{"compound": "C9H6Cu3O9", "space_group": "P21/m", "method": "r2SCAN+rVV10", "G-modulus [GPa]": 21.8, "elastic modulus [GPa]": 55.3, "Poisson's coefficient ν": 0.27, "calculated density [g/cm³]": 2.80, "inverse volume compressibility [GPa]": 27.4, "universal anisotropy": 12}
{"compound": "BaAg2", "space_group": "P6/mmm, No. 191", "method": "DFT (r2SCAN)", "G-modulus [GPa]": 16.4, "elastic modulus [GPa]": 42.8, "Poisson's coefficient ν": 0.31, "calculated density [g/cm³]": 6.57, "inverse volume compressibility [GPa]": 34.4, "universal anisotropy": 0.33}
{"compound": "Sr5Sn2Bi", "space_group": "I4/mcm, No. 140", "method": "DFT (r2SCAN)", "G-modulus [GPa]": 22.4, "elastic modulus [GPa]": 53.8, "Poisson's coefficient ν": 0.20, "calculated density [g/cm³]": 4.87, "inverse volume compressibility [GPa]": 29.2, "universal anisotropy": 0.29}
{"compound": "LaAgAuSi2", "space_group": "I-4m2, No. 119", "method": "DFT (r2SCAN)", "G-modulus [GPa]": 59.4, "elastic modulus [GPa]": 151, "Poisson's coefficient ν": 0.27, "calculated density [g/cm³]": 8.47, "inverse volume compressibility [GPa]": 108, "universal anisotropy": 0.28}
{"compound": "LaIr3Cu2", "space_group": "P6/mmm, No. 191", "method": "DFT (r2SCAN)", "G-modulus [GPa]": 78.8, "elastic modulus [GPa]": 208, "Poisson's coefficient ν": 0.32, "calculated density [g/cm³]": 14, "inverse volume compressibility [GPa]": 192, "universal anisotropy": 0.09}
{"compound": "Ti5TaSn2", "space_group": "I4/mmm, No. 139", "method": "DFT (r2SCAN)", "G-modulus [GPa]": 38.3, "elastic modulus [GPa]": 104, "Poisson's coefficient ν": 0.36, "calculated density [g/cm³]": 7.54, "inverse volume compressibility [GPa]": 128, "universal anisotropy": 8.7}
{"compound": "Nb2CrFe3", "space_group": "P6_3/mmc, No. 194", "method": "DFT (r2SCAN)", "G-modulus [GPa]": 85.9, "elastic modulus [GPa]": 221, "Poisson's coefficient ν": 0.29, "calculated density [g/cm³]": 8.21, "inverse volume compressibility [GPa]": 173, "universal anisotropy": 0.18}
{"compound": "Hf4C3", "space_group": "R-3m", "method": "DFT (r2SCAN)", "G-modulus [GPa]": 94.8, "elastic modulus [GPa]": 242, "Poisson's coefficient ν": 0.28, "calculated density [g/cm³]": 12.5, "inverse volume compressibility [GPa]": 182, "universal anisotropy": 2.9}
{"compound": "BaAg2CuF6", "space_group": "P21/c", "method": "DFT (r2SCAN)", "G-modulus [GPa]": 11.6, "elastic modulus [GPa]": 32.6, "Poisson's coefficient ν": 0.41, "calculated density [g/cm³]": 5.65, "inverse volume compressibility [GPa]": 54.8, "universal anisotropy": 3.2}
{"compound": "TiFe4In", "space_group": "F-43m, No. 216", "method": "DFT (r2SCAN)", "G-modulus [GPa]": 81.5, "elastic modulus [GPa]": 200, "Poisson's coefficient ν": 0.23, "calculated density [g/cm³]": 7.74, "inverse volume compressibility [GPa]": 124, "universal anisotropy": 0.15}
{"compound": "Cs2SrV4O12", "space_group": "P4/mmm", "method": "DFT (r2SCAN)", "G-modulus [GPa]": 24.9, "elastic modulus [GPa]": 64.6, "Poisson's coefficient ν": 0.30, "calculated density [g/cm³]": 3.53, "inverse volume compressibility [GPa]": 52.7, "universal anisotropy": 0.13}
{"compound": "LaSc3Ag4", "space_group": "P4/mmm, No. 123", "method": "DFT (r2SCAN)", "G-modulus [GPa]": 23.9, "elastic modulus [GPa]": 64.9, "Poisson's coefficient ν": 0.36, "calculated density [g/cm³]": 6.69, "inverse volume compressibility [GPa]": 76.0, "universal anisotropy": 0.27}